Computed values

According to HISS, a V_As–N complex near the interface of Al2O3 with Ga-terminated GaAs(001) (d = 1.7 Å into GaAs, measured from interface 1 (Al2O3 on the upper, cation-terminated (001) face of GaAs)) (remark: one site in one model; the defect moves or rebonds away from this site; includes a wider rearrangement of the stack; a lower state of another sort isn't counted; not checked against measurements) has an E_bind(N) (relative to the isolated atom, ε_F at the VBM of GaAs, positive if exothermic) of 4.61 eV and a binding energy relative to an isolated N atom with the Fermi level at midgap of GaAs (positive = bound) of 5.42 eV.
According to HSE, an O vacancy with added N near the interface of nitrided SiO2 on the polar faces of 4H-SiC (interface 1, 4H-SiC(0001) (Si face) against nitrided a-SiO2, site 0.9 Å into the SiO2) (remark: one site in one model; its rebonding leaves an atom further out short of a bond; not checked against measurements) has a binding energy E_b referenced to an isolated N atom, positive for a bound state, with the defect charge unchanged at +1 of 5.04 eV and a binding energy relative to an isolated N atom (positive if bound) with the Fermi level at the 4H-SiC valence band maximum of 4.58 eV.
According to HSE, an O vacancy with added N near the interface of SiO2 on the polar faces of Al0.25Ga0.75N (1.0 Å into amorphous SiO2 from interface 1 (metal-polar Al0.25Ga0.75N(0001)/SiO2)) (remark: one site in one model; not checked against measurements) has a binding energy E_b referenced to an isolated N atom, positive for a bound state, with the defect charge unchanged at +1 of 4.94 eV, a binding energy E_b referenced to an isolated N atom, positive for a bound state, with the defect charge unchanged at 0 of 5.12 eV and a nitrogen binding energy referenced to the isolated atom in the n-type limit (Fermi energy at the CBM of Al0.25Ga0.75N, positive if favorable) of 6.21 eV.
At the r²SCAN level, V_O + N near the interface of a-HfO2 on a-Al2O3 (0.1 Å into the a-Al2O3 from interface 1) (remark: one site in one model; includes a wider rearrangement of the stack; not checked against measurements) shows a binding energy E_b referenced to an isolated N atom, positive for a bound state, with the defect charge unchanged at -1 of 9.35 eV and a N binding energy with E_F at the conduction band edge of a-HfO2 (free-atom reference, positive = bound) of 9.35 eV.
According to HISS, an O vacancy with added N near the interface of amorphous Al2O3 on β-Ga2O3(-201) (1.1 Å into the β-Ga2O3 from interface 1) (remark: one site in one model; not checked against measurements) has a binding energy E_b referenced to an isolated N atom, positive for a bound state, with the defect charge unchanged at +1 of 4.25 eV, a binding energy E_b referenced to an isolated N atom, positive for a bound state, with the defect charge unchanged at 0 of 4.79 eV, a binding energy (positive if bound) relative to a free N atom (Fermi level at the VBM of β-Ga2O3) of 0.72 eV, a binding energy (positive if bound) relative to a free N atom (Fermi level at mid-gap of β-Ga2O3) of 3.90 eV and a binding energy (positive if bound) relative to a free N atom (Fermi level at the CBM of β-Ga2O3) of 6.41 eV.
According to HSE, V_O + N near the interface of a-Al2O3 on a-InGa3Zn2O8 (4.9 Å into the a-InGa3Zn2O8 from interface 1) (remark: one site in one model; a lower structure may be missing; the defect moves or rebonds away from this site; a nearby site is lower; a lower state of another sort isn't counted; includes a wider rearrangement of the stack; its depth differs with its charge; not checked against measurements) has a binding energy of N relative to a free N atom (positive if bound), Fermi level at the VBM of amorphous InGa3Zn2O8 of 6.06 eV.
At the HSE level, an O vacancy with added N near the interface of amorphous HfO2 on amorphous SiO2 (5.5 Å into the amorphous HfO2 from interface 1) (remark: one site in one model; a lower structure may be missing; not checked against measurements) shows an energy released on binding a free N atom, with the Fermi level at mid-gap of amorphous HfO2 of 3.76 eV.
According to r²SCAN, V_O + N near the interface of a-La2O3 on a-SiO2 (1.8 Å into the a-La2O3 from interface 1) (remark: one site in one model; the defect moves or rebonds away from this site; a lower structure may be missing; includes a wider rearrangement of the stack; not checked against measurements) has a binding energy E_b referenced to an isolated N atom, positive for a bound state, with the defect charge unchanged at +2 of 2.43 eV.
According to HISS, an O vacancy with added N near the interface of amorphous La2O3 on amorphous HfO2 (0.5 Å into the amorphous HfO2 from interface 1) (remark: one site in one model; includes a wider rearrangement of the stack; not checked against measurements) has a binding energy E_b referenced to an isolated N atom, positive for a bound state, with the defect charge unchanged at +1 of 4.33 eV.